| Compound | Case | Theory | Remark | Result |
|---|---|---|---|---|
| bare Cu(111) | Ge atom (in GeH3; bonded to 3 H, and to 3 Cu of the surface) of reacted GeH4 (split into GeH3 (on Cu) and H (on Cu)), coverage 1.14 per nm² | r2SCAN ΔSCF on r2SCAN+rVV10 geometries | its lab check passed, but had no case like this; a 3p hole stands in for the 3d one; other products may be lower | Ge 3d5/2 binding energy (referenced to the Fermi level, calibrated to one measured line) 29.29 eV |
| adsorbate-free Ge(100) with buckled Ge-Ge dimers in a p(2×2) arrangement | surface Ge atom (bonded to 3 Ge, and to O of the adsorbate; 0.7 Å below the adsorbate-free surface's top heavy atom) beside intact adsorbed MeOH, coverage 0.78 per nm² | PBEsol ΔSCF on r2SCAN+rVV10 geometries | a 3p hole stands in for the 3d one | Ge 3d5/2 binding energy (referenced to the vacuum level of the adsorbate-free surface, calibrated to one measured line) 34.27 eV; Ge 3d5/2 relative binding energy (substrate line set to zero) 0.45 eV |
| dimerized (100) surface of Si₀.₅Ge₀.₅ with (2×1) periodicity and one hydrogen atom adsorbed on each dimer atom | surface Ge atom (bonded to H and 2 Ge, and to Ge of the adsorbate; level with the adsorbate-free surface's top heavy atom) beside reacted GeCl4 (split into Cl3Ge (on Ge) and Cl (on Si)), coverage 0.82 per nm² | r2SCAN ΔSCF on r2SCAN+rVV10 geometries | its lab check passed, but had no case like this; one random arrangement of the alloy; a 3p hole stands in for the 3d one; other products may be lower | Ge 3d5/2 binding energy (referenced to the vacuum level of the adsorbate-free surface, calibrated to one measured line) 34.06 eV; Ge 3d5/2 relative binding energy (substrate line set to zero) 0.43 eV; Ge 3d5/2 initial-state shift vs. the substrate line 0.27 eV; final-state (screening) contribution to the Ge 3d5/2 binding energy shift from the substrate line 0.16 eV |
| α-cristobalite SiO₂ (101) with silanol number αOH = 4.9 nm⁻² (single silanols) | Ge atom (in C6H20GeHfN3O3; bonded to 3 O, and to O of the surface) of the adsorbed product of the step Ge-O-H* + Hf(NMe2)4 → Ge-O-Hf(NMe2)3* + HNMe2 (earlier: GeCl4 binds at O-H and loses Cl as HCl, then H2O replaces the grafted group's Cl with OH, releasing HCl (three times)), coverage 0.61 per nm² | r2SCAN ΔSCF on r2SCAN+rVV10 geometries | its lab check passed, but had no case like this; a 3p hole stands in for the 3d one; the product may have lower forms | Ge 3d5/2 binding energy (referenced to the vacuum level of the adsorbate-free surface, calibrated to one measured line) 37.27 eV |
| fluorinated (110) face of rutile-phase GeO₂ carrying 5.6 terminal and 5.6 bridging fluorine atoms per square nanometer | surface Ge atom (bonded to 4 O and 2 F; 1.9 Å below the surface's top heavy atom; one of 6 alike) | r2SCAN ΔSCF on r2SCAN+rVV10 geometries | its lab check passed, but had no case like this; a 3p hole stands in for the 3d one | Ge 3d5/2 photoelectron peak position on a vacuum-referenced binding-energy scale calibrated with one experimental line 40.52 eV; Ge 3d5/2 relative binding energy (substrate line set to zero) 0.75 eV; Ge 3d5/2 initial-state shift vs. the substrate line 0.45 eV; final-state (screening) contribution to the Ge 3d5/2 binding energy shift from the substrate line 0.30 eV |
| bare NiSi (010) substrate (Pnma axes, b < a, c) | Ge atom (in GeH3; bonded to 3 H, and to Si and 2 Ni of the surface) of reacted GeH4 (split into GeH3 (on Ni and Si) and H (on Si)), coverage 0.89 per nm² | r2SCAN ΔSCF on r2SCAN+rVV10 geometries | its lab check passed, but had no case like this; the thin slab distorts; the surface is metastable, as it has a lower form; a 3p hole stands in for the 3d one; other products may be lower | Ge 3d5/2 binding energy (referenced to the Fermi level, calibrated to one measured line) 29.78 eV |
| clean Ru(0001) surface | Ge atom (in ClGe; bonded to Cl, and to 3 Ru of the surface) of reacted GeCl4 (split into ClGe (on Ru) and 3 × Cl (on Ru)), coverage 0.99 per nm² | r2SCAN ΔSCF on r2SCAN+rVV10 geometries | its lab check passed, but had no case like this; a 3p hole stands in for the 3d one; other products may be lower | Ge 3d5/2 binding energy (referenced to the Fermi level, calibrated to one measured line) 28.88 eV |
| clean Rh(111) surface | Ge atom (in GeH; bonded to H, and to 3 Rh of the surface) of reacted GeH4 (split into GeH (on Rh) and 3 × H (on Rh)), coverage 1.01 per nm² | RPBE ΔSCF on r2SCAN+rVV10 geometries | its lab check passed, but had no case like this; a 3p hole stands in for the 3d one; other products may be lower | Ge 3d5/2 binding energy (referenced to the Fermi level, calibrated to one measured line) 29.02 eV |
| gaseous tetrakis(dimethylamino)germane (Ge(NMe2)4) | Ge atom (bonded to 4 N), isolated molecule | r2SCAN ΔSCF on r2SCAN+rVV10 geometries | a 3p hole stands in for the 3d one | Ge 3d5/2 photoelectron peak position on a vacuum-referenced binding-energy scale calibrated with one experimental line 35.85 eV; Ge 3d5/2 CLS relative to Ge coordinated to 4 H in an isolated GeH₄ molecule -1.00 eV; Ge 3d5/2 BE shift, initial-state part (reference: Ge bonded to 4 H in gas-phase GeH₄) -0.09 eV; screening contribution to the Ge 3d5/2 binding energy shift with respect to Ge bound to 4 H atoms in gaseous GeH₄ -0.91 eV |
| clean Ir(111) surface | Ge atom (in GeH3; bonded to 3 H, and to Ir of the surface) of the adsorbed product of the step GeH4 → GeH3* + H*, coverage 0.98 per nm² | r2SCAN ΔSCF on r2SCAN+rVV10 geometries | its lab check passed, but had no case like this; a 3p hole stands in for the 3d one; the product may have lower forms | Ge 3d5/2 binding energy (referenced to the Fermi level, calibrated to one measured line) 28.60 eV |
| gaseous germanium tetraiodide (GeI4) | Ge atom (bonded to 4 I), isolated molecule | PBEsol ΔSCF on r2SCAN+rVV10 geometries | a 3p hole stands in for the 3d one | Ge 3d5/2 photoelectron peak position on a vacuum-referenced binding-energy scale calibrated with one experimental line 37.94 eV; Ge 3d5/2 CLS relative to Ge coordinated to 4 H in an isolated GeH₄ molecule 1.09 eV |
| bare C54-TiSi2(001) | Ge atom (in GeH3; bonded to 3 H, and to Si and Ti of the surface) of reacted GeH4 (split into GeH3 (on Si and Ti) and H (on Si and Ti)), coverage 0.64 per nm² | RPBE ΔSCF on r2SCAN+rVV10 geometries | its lab check passed, but had no case like this; the thin slab distorts; the surface is metastable, as it has a lower form; a 3p hole stands in for the 3d one; other products may be lower | Ge 3d5/2 binding energy (referenced to the Fermi level, calibrated to one measured line) 29.82 eV |
| bare Si(100), with buckled dimers (p(2×2)) | Ge atom (in GeH3; bonded to 3 H, and to Si of the surface) of reacted GeH4 (split into GeH3 (on Si) and H (on Si)), coverage 0.85 per nm² | r2SCAN ΔSCF on r2SCAN+rVV10 geometries | its lab check passed, but had no case like this; a 3p hole stands in for the 3d one; other products may be lower | Ge 3d5/2 binding energy (referenced to the vacuum level of the adsorbate-free surface, calibrated to one measured line) 35.08 eV |
| hydroxyl-covered (0001) face of alpha-Al₂O₃ bearing 15.3 bridged OH groups per square nanometre | Ge atom (bonded to 4 F, and to O of the surface) of intact adsorbed GeF4, coverage 0.73 per nm² | PBEsol ΔSCF on r2SCAN+rVV10 geometries | its lab check passed, but had no case like this; a 3p hole stands in for the 3d one; less sure, as electrons probably drifted into a level that the hole pulls down | Ge 3d5/2 binding energy (referenced to the vacuum level of the adsorbate-free surface, calibrated to one measured line) 37.12 eV |
| gaseous tetramethylgermane (GeMe4) | Ge atom (bonded to 4 C), isolated molecule | r2SCAN ΔSCF on r2SCAN+rVV10 geometries | a 3p hole stands in for the 3d one | Ge 3d5/2 photoelectron peak position on a vacuum-referenced binding-energy scale calibrated with one experimental line 35.38 eV; Ge 3d5/2 CLS relative to Ge coordinated to 4 H in an isolated GeH₄ molecule -1.47 eV; Ge 3d5/2 BE shift, initial-state part (reference: Ge bonded to 4 H in gas-phase GeH₄) -0.84 eV; screening contribution to the Ge 3d5/2 binding energy shift with respect to Ge bound to 4 H atoms in gaseous GeH₄ -0.63 eV |
| gaseous germanium tetrabromide (GeBr4) | Ge atom (bonded to 4 Br), isolated molecule | HSE06 ΔSCF on r2SCAN+rVV10 geometries | a 3p hole stands in for the 3d one | Ge 3d5/2 photoelectron peak position on a vacuum-referenced binding-energy scale calibrated with one experimental line 38.94 eV; Ge 3d5/2 CLS relative to Ge coordinated to 4 H in an isolated GeH₄ molecule 2.09 eV |